DFT results

* am-Ga2O3, H atom (neighbours Ga at 1.56 Å (which has 3 O), Ga at 1.97 Å (4 O); nearest O at 2.19 and 2.55 Å) at an O vacancy holding two H (charge 0; as two H on metals; the missing O was bonded to 4 Ga; nearest metals Ga at 1.8 Å, Ga at 2.1 Å, Ga at 2.2 Å, Ga at 2.3 Å and Ga at 3.2 Å): r2SCAN (remark: such values missed their lab check, which had only other elements; a learned potential made the glass) ²H C_Q 0.082 MHz, quadrupolar asymmetry 0.30